LDA on r²SCAN+rVV10 geometries run on free-standing (001) slab of polar orthorhombic (Pca21) HfO2 with 6 cation layers, polar axis c, 1×2 cell, with 2 × (OH⁻ added on the positive face and H⁺ added on the negative face), doped with 1 Al for Hf and 1 interstitial H per 52 Å² cell, dopants in the outermost cation layer at the polarization's positive face (remark: not checked against measurements) finished: solution energy (corundum and H2O consumed, monoclinic HfO2 formed) = -1.022 eV per Al